Computed values

- wurtzite AlN with Sr on 8.33% of the cation sites and Ti on 8.33% of the cation sites, stress-free, one quasi-random Al40Sr4Ti4N48 cell, lowest unconstrained path found for polarization reversal in 48 formula units: DFT-PBEsol (remark: not checked against measurements) polarisation switching barrier 70.7 meV per formula unit
- wurtzite-type ZnO containing 4.17 at.% substitutional selenium on an anion basis, zero stress, Zn<sub>48</sub>O<sub>46</sub>Se<sub>2</sub> supercell, lowest-energy unconstrained polarization switching path found for 48 formula units: DFT (LDA) (remark: not checked against measurements) polarisation switching barrier 63.8 meV per formula unit